Calculated properties

PBEsol on HSE06 geometries run on all-amorphous HfO2-on-InGa3Zn2O8 stack, O vacancy with added 2 H (charge +2; 5.9 Å into the amorphous InGa3Zn2O8 from the interface; nearest its centre are H at 1.0 Å, O at 1.7 Å and H at 1.8 Å) in a stack (remark: atoms' shifts narrowly missed their lab check; one small model of the interface; includes a wider rearrangement of the stack; atoms move off their sites; the passivant doesn't stay bonded at the defect) finished: initial-state O 1s binding-energy shift caused by the defect (one atom 2.9 Å from the defect's centre, the lower in value of 2 sorts there) = 0.49 eV, initial-state O 1s binding-energy shift caused by the defect (one atom 2.9 Å from the defect's centre, the higher in value of 2 sorts there) = 0.59 eV, initial-state In 3d binding-energy shift caused by the defect (one atom 3.0 Å from the defect's centre) = 0.31 eV, initial-state Ga 2p binding-energy shift caused by the defect (one atom 3.1 Å from the defect's centre) = 0.50 eV, initial-state Zn 2p binding-energy shift caused by the defect (one atom 3.4 Å from the defect's centre) = 0.20 eV, initial-state O 1s binding-energy shift caused by the defect (one atom 3.6 Å from the defect's centre) = -0.56 eV
PBEsol on r²SCAN geometries run on amorphous ZrO2 film with TiN(001) top and bottom electrodes and 5.2 × 10¹⁴ cm⁻² of extra oxygen, O vacancy (2.0 Å into the amorphous ZrO2 from the electrode's outer plane; nearest its centre are O at 0.4 Å, Zr at 1.9 Å and Ti at 2.0 Å) in a stack (remark: atoms' shifts narrowly missed their lab check; one small model of the interface; includes a wider rearrangement of the stack; atoms move off their sites; the defect has rebonded away from its first site) finished: initial-state O 1s binding-energy shift caused by the defect (one atom 0.4 Å from the defect's centre) = 0.50 eV, initial-state Zr 3d binding-energy shift caused by the defect (one atom 1.9 Å from the defect's centre) = 0.20 eV, initial-state Ti 2p binding-energy shift caused by the defect (one atom 2.0 Å from the defect's centre) = -0.17 eV, initial-state Zr 3d binding-energy shift caused by the defect (one atom 2.2 Å from the defect's centre) = 0.08 eV, initial-state O 1s binding-energy shift caused by the defect (one atom 2.6 Å from the defect's centre) = 0.04 eV, initial-state N 1s binding-energy shift caused by the defect (one atom 2.6 Å from the defect's centre) = 0.06 eV
PBEsol on HSE06 geometries run on amorphous Al2O3 on amorphous InGaZn4O7, O vacancy (charge 0; 2.2 Å into the amorphous InGaZn4O7 from the interface; nearest its centre are Zn at 1.7 Å, Zn at 1.8 Å and Zn at 1.8 Å) in a stack (remark: atoms' shifts narrowly missed their lab check; one small model of the interface) finished: initial-state O 1s binding-energy shift caused by the defect (one atom 3.5 Å from the defect's centre) = 0.01 eV, initial-state Al 2p binding-energy shift caused by the defect (one atom 3.6 Å from the defect's centre) = 0.03 eV, initial-state Zn 2p binding-energy shift caused by the defect (one atom 3.6 Å from the defect's centre) = -0.02 eV
PBEsol on HSE06 geometries run on all-amorphous HfO2-on-Al2O3 stack, interstitial H (charge -1; 3.5 Å into the amorphous HfO2 from the interface; nearest its centre are H at 0.0 Å, Hf at 1.9 Å and Hf at 2.0 Å) in a stack (remark: atoms' shifts narrowly missed their lab check; one small model of the interface; includes a wider rearrangement of the stack) finished: initial-state O 1s binding-energy shift caused by the defect (one atom 2.6 Å from the defect's centre) = 0.04 eV, initial-state O 1s binding-energy shift caused by the defect (one atom 2.8 Å from the defect's centre) = -0.09 eV, initial-state Hf 4f binding-energy shift caused by the defect (one atom 3.2 Å from the defect's centre) = -0.09 eV, initial-state O 1s binding-energy shift caused by the defect (one atom 3.2 Å from the defect's centre) = -0.04 eV, initial-state Hf 4f binding-energy shift caused by the defect (one atom 3.3 Å from the defect's centre) = -0.11 eV, initial-state O 1s binding-energy shift caused by the defect (one atom 3.3 Å from the defect's centre) = -0.08 eV
PBEsol on HSE06 geometries run on Si(110)/SiO2/HfO2 stack, interstitial H (charge -1; 3.7 Å into the amorphous HfO2 from the SiO2/HfO2 interface nearest the channel's lower face; nearest its centre are H at 0.0 Å, Hf at 2.0 Å and Hf at 2.2 Å) in a stack (remark: atoms' shifts narrowly missed their lab check; one small model of the interface; includes a wider rearrangement of the stack) finished: initial-state O 1s binding-energy shift caused by the defect (one atom 2.7 Å from the defect's centre, the higher in value of 2 sorts there) = -0.05 eV, initial-state O 1s binding-energy shift caused by the defect (one atom 2.9 Å from the defect's centre) = 0.03 eV, initial-state Hf 4f binding-energy shift caused by the defect (one atom 3.0 Å from the defect's centre) = -0.25 eV, initial-state Hf 4f binding-energy shift caused by the defect (one atom 3.1 Å from the defect's centre) = -0.07 eV, initial-state O 1s binding-energy shift caused by the defect (one atom 3.2 Å from the defect's centre) = -0.45 eV, initial-state O 1s binding-energy shift caused by the defect (one atom 3.3 Å from the defect's centre) = -0.17 eV
PBEsol on HSE06+D3(BJ) geometries run on a-HfO2 on monolayer WS2, O dangling bond (backed by two Hf) (charge -1; 1.2 Å into the amorphous HfO2 from the interface; nearest its centre are O at 0.0 Å, Hf at 2.0 Å and Hf at 2.0 Å) in a stack (remark: atoms' shifts narrowly missed their lab check; one small model of the interface) finished: initial-state O 1s binding-energy shift caused by the defect (one atom 2.8 Å from the defect's centre) = -0.30 eV, initial-state S 2p binding-energy shift caused by the defect (one atom 3.0 Å from the defect's centre) = -0.33 eV, initial-state O 1s binding-energy shift caused by the defect (mean over 2 atoms 3.1 Å from the defect's centre) = -0.27 eV, initial-state S 2p binding-energy shift caused by the defect (one atom 3.5 Å from the defect's centre) = -0.19 eV, initial-state S 2p binding-energy shift caused by the defect (one atom 3.6 Å from the defect's centre) = -0.15 eV, initial-state Hf 4f binding-energy shift caused by the defect (one atom 3.6 Å from the defect's centre) = -0.21 eV
PBEsol on HSE06+D3(BJ) geometries run on a-HfO2 on monolayer WSe2, interstitial H (charge +1; 1.7 Å into the amorphous HfO2 from the interface; nearest its centre are H at 0.0 Å, O at 1.0 Å and O at 2.0 Å) in a stack (remark: atoms' shifts narrowly missed their lab check; one small model of the interface; includes a wider rearrangement of the stack) finished: initial-state O 1s binding-energy shift caused by the defect (one atom 3.6 Å from the defect's centre, the higher in value of 2 sorts there) = 0.30 eV, initial-state Se 3d binding-energy shift caused by the defect (one atom 3.7 Å from the defect's centre) = 0.05 eV
PBEsol on HSE06 geometries run on all-amorphous Al2O3-on-SiO2 stack, interstitial O (charge 0; 0.4 Å into the amorphous SiO2 from the interface; nearest its centre are O at 0.0 Å, Si at 1.6 Å and Al at 1.7 Å) in a stack (remark: atoms' shifts narrowly missed their lab check; one small model of the interface; includes a wider rearrangement of the stack; atoms move off their sites; a lower structure may be missing) finished: initial-state O 1s binding-energy shift caused by the defect (one atom 2.7 Å from the defect's centre) = -0.15 eV, initial-state O 1s binding-energy shift caused by the defect (one atom 2.8 Å from the defect's centre, the lower in value of 2 sorts there) = 0.27 eV, initial-state O 1s binding-energy shift caused by the defect (one atom 2.8 Å from the defect's centre, the higher in value of 2 sorts there) = 2.68 eV, initial-state O 1s binding-energy shift caused by the defect (one atom 3.0 Å from the defect's centre) = 0.01 eV, initial-state O 1s binding-energy shift caused by the defect (one atom 3.1 Å from the defect's centre) = -0.20 eV, initial-state Al 2p binding-energy shift caused by the defect (one atom 3.2 Å from the defect's centre) = -0.02 eV